Calculated properties

Within DFT-PBEsol, Hf0.5Zr0.5O2 (Pca2₁) doped with Ge at 3.12% of the cation sublattice (stress-free, one quasi-random Zr16Hf15GeO64 cell, uniform polarization reversal with oxygen crossing the cation planes, through Pbcm) (remark: the same calculation in r2SCAN+rVV10 missed its lab check; real films switch at far lower fields) is found to have a homogeneous-switching coercive field from the path's steepest slope, forward of 15.6 MV/cm and a backward intrinsic coercive field (maximum-slope estimate from the switching path) of 15.7 MV/cm. Within r2SCAN+rVV10, the reaction Ru(EtCp)(dmpd) → Ru(EtCp)* + dmpd* (Ru(EtCp)(dmpd) = (2,4-dimethylpentadienyl)(ethylcyclopentadienyl)ruthenium) at a full inhibitor layer of acetic acid (bound by AcOH → C2H3O2* + ½ H2; 5.6 per nm²), less one molecule per cell, on bare TiN(100) (1.78 nm² cell) (remark: not checked against measurements; from a constrained structure, not a true saddle) is found to have an apparent barrier (transition state vs. separated reactants) of 2.08 eV, an activation barrier relative to the adsorbed state of 3.36 eV and a shift of the transition-state energy by the inhibitor, inhibited less uninhibited surface, each at its best site of 2.00 eV. An In atom (bonded to 6 O; 2.69 Å from the defect) at interstitial H (charge +1; as a hydroxyl; nearest metals In at 2.4 Å, In at 2.6 Å, In at 2.7 Å, Zn at 2.7 Å and In at 3.1 Å) in amorphous In-Ga-Zn oxide (In:Ga:Zn = 4:1:1) was studied in HSE06 on r2SCAN geometries (remark: such values missed their lab check, which had only other elements; a learned potential made the glass), where its QCC C_Q for In-115 equals 330 MHz. Within DFT (LDA), monoclinic P21/c Hf0.5Zr0.5O2 with 12.5% of the cation sites substituted by V and 3.12% left vacant for charge compensation (stress-free, one quasi-random Zr14Hf13V4O64 cell) is found to have an orientationally averaged static dielectric constant, clamped cell of 20.5, a smallest principal static relative permittivity, strain-clamped of 17.0, an intermediate principal static κ at fixed strain of 21.6 and a largest principal static dielectric constant at fixed strain of 22.9.